* low quartz (SiO2), Si-site C (C(Si)), charge +1, spin 1/2, about C1 symmetry, nucleus: O with 1 Si at 1.66 Å, with the most spin: DD-PBE0 on HSE06 geometries isotropic hyperfine interaction with the oxygen-17 nucleus -49.3 MHz, electron–nuclear dipolar coupling constant T for ¹⁷O (A∥ = A_iso + 2T) -137 MHz, ¹⁷O nuclear quadrupole coupling e²Qq/h -16.2 MHz, atomic spin population (Voronoi partitioning) 0.953 electrons